DFT results

Task: estimate the r²SCAN result for a He(i) center in Lu3AlN (Pm-3m, No. 221).
Answer: binding energy E_b of one inserted He atom -2.60 eV, effective volume of one added helium atom 6.7 Å^3 and net cell magnetic moment change ΔM for one added He atom 0.00 μ_B

Task: estimate the r²SCAN result for NaTi2O3 (P-3m1).
Answer: modulus of rigidity 86 GPa and modulus of elasticity 215 GPa

Q: What does r²SCAN give for Al2Zr2S2F7 (I4/mmm, No. 139)?
A: The atomic volume is 13.9 Å3/atom.

Task: estimate the the RPA on formation and cohesion (on r²SCAN's orbitals) result for Ti3N2 (Immm, No. 71) (remark: from hcp Ti).
Answer: RPA energy of formation ΔE_f -1.51 eV/atom

Q: What does r²SCAN give for praseodymium orthoaluminate (Pbcm, No. 57)?
A: The ρ_calc is 5.75 g cm⁻³ and the E_compound − E_competing phases is 199 meV per atom.

Task: estimate the r²SCAN+rVV10 result for the (210) surface of Al5As3Se3 (Pmc21) (remark: perhaps lowered by a distortion).
Answer: E_surf 0.73 J m⁻²

Task: estimate the r²SCAN+rVV10 result for Na2ZnH2Te (Pnma, No. 62).
Answer: modulus of rigidity 13 GPa and modulus of elasticity 34 GPa

Q: What does HSE give for TlPrTe2 (R-3m, No. 166) (remark: 4f levels left out)?
A: The calculated E_gap is 0.98 eV.

Task: estimate the r²SCAN result for rhenium(II) oxide (P-3m1, No. 164) (NSP calculation).
Answer: ρ_calc 13.41 g cm⁻³, E_coh 6.32 eV/atom and density of states at the Fermi energy 0.461 per eV per atom

Q: What does r²SCAN give for the (131) facet of La5NSe4 (C2/m, No. 12)?
A: The vacuum work function is 2.22 eV.

Q: What does r²SCAN+rVV10 give for CsTi6GaSi9Te2 (P-4m2, No. 115)?
A: The atomic volume is 17.4 Å3/atom.

Q: What does HSE give for GeSi8 (I4_1/amd, No. 141)?
A: The calculated E_gap is 1.10 eV.